Computed values

ωB97X-D3(BJ) predicts that gaseous AsBr⁺ (doublet, cation of: arsenic monobromide) has a d(As–Br) of 2.164 Å.